According to HSE06-D3(BJ)//r²SCAN+rVV10, the reaction Si-H* + SiH3Me → Si-SiH2Me* + H2 (SiH3Me = methylsilane) on H-terminated Si(100)-(2×1), one H per surface dimer atom (1.18 nm² cell) (remark: r2SCAN+rVV10 missed its lab check on barriers) has an activation barrier (from the adsorbed state) of 2.27 eV and a transition-state energy (relative to the separated reactants) of 1.91 eV. At the r²SCAN+rVV10 level, the reaction Hf-N-H* + AlCl3 → Hf-N-AlCl2* + HCl (next cycle's ligand exchange; following N-H* + HfCl4 → N-HfCl3* + HCl and then N-HfCl3* + NH3 → N-HfCl2(NH2)* + HCl and then N-HfCl2(NH2)* + NH3 → N-HfCl(NH2)2* + HCl and then N-HfCl(NH2)2* + NH3 → N-Hf(NH2)3* + HCl; the grafted Hf is bonded to one N and two NH2 of the surface) on β-Si3N4(0001) with 6.0 NH2 and 6.0 NH per nm² (1.50 nm² cell) (remark: this method missed its lab check on barriers; the saddle may be that of another motion) shows an activation barrier (from the adsorbed state) of 1.24 eV, a transition-state energy (relative to the separated reactants) of -1.96 eV, a reverse barrier (from an intermediate) of 0.52 eV and an overall barrier (largest rise from any state to a later one, desorption included) of 1.70 eV. According to HSE06-D3(BJ)//r²SCAN+rVV10 with a CCSD(T) cluster correction, the etch step (*O)3Zr(OH) + HF(g) → (*O)3ZrF + H2O(g) (HF replacing OH; Zr in place of the reacting Si atom) on (101)-oriented α-cristobalite SiO2 with 4.9 single surface silanol groups per square nanometer (1.63 nm² cell) (remark: r2SCAN+rVV10 missed its lab check on barriers; a barrierless path may exist; a higher saddle may lie on the way; the saddle covers only a later part of the step) has an activation barrier (from the start of the path) of 0.42 eV, a transition-state energy (relative to the separated reactants) of -1.13 eV and an overall barrier (largest rise from any state to a later one, desorption included) of 1.06 eV. At the HSE06-D3(BJ)//r²SCAN+rVV10 with a ωB97M-V cluster correction level, the reaction SiH4(g) + Cl* → SiH3* + HCl(g) (exchange with a surface group; the two bonds swap partners) at a surface Ge atom on Ge(111) surface covered with adsorbed chlorine (1.25 nm² cell) (remark: not checked against measurements) shows an activation barrier (from the adsorbed state) of 2.63 eV, a transition-state energy (relative to the separated reactants) of 2.47 eV, a reverse barrier (from the adsorbed products) of 2.53 eV and an overall barrier (largest rise from any state to a later one, desorption included) of 2.63 eV. At the HSE06-D3(BJ)//r²SCAN+rVV10 level, the reaction SiMe3(NMe2) → SiMe3* + NMe2* (dissociative adsorption) on unpassivated a-Al2O3 surface (1.11 nm² cell) (remark: r2SCAN+rVV10 missed its lab check on barriers; one patch of a glass that a learned potential made) shows an activation barrier (from the adsorbed state) of 0.37 eV, a transition-state energy (relative to the separated reactants) of -1.61 eV and a reverse barrier of 0.69 eV. According to optB88-vdW//r²SCAN+rVV10, the reaction SiMe2(nBu)(NMe2) → C8H20NSi* + H* (by C-H scission, with the H going to the surface's N; SiMe2(nBu)(NMe2) = butyl(dimethylamino)dimethylsilane) on bare (100) face of TiN (1.16 nm² cell) (remark: r2SCAN+rVV10 missed its lab check on barriers; crowded by its periodic images) has an activation barrier (from the adsorbed state) of 1.24 eV and a transition-state energy (relative to the separated reactants) of -0.27 eV. At the rev-vdW-DF2//r²SCAN+rVV10 level, the reaction aniline → NHPh* + H* (by N-H scission) on bare amorphous HfO2 (1.19 nm² cell) (remark: r2SCAN+rVV10 missed its lab check on barriers; one patch of a glass that a learned potential made) shows an activation barrier (from the adsorbed state) of 0.52 eV and a transition-state energy (relative to the separated reactants) of -1.33 eV. At the r²SCAN+rVV10 level, the reaction Br* + H* → HBr(g) (recombinative desorption) at the two atoms of one dimer (Ge-Br and Ge-H) on otherwise bare Si(001)-(2×1) (2.36 nm² cell) (remark: this method missed its lab check on barriers; no saddle was found) shows an activation barrier of 2.16 eV.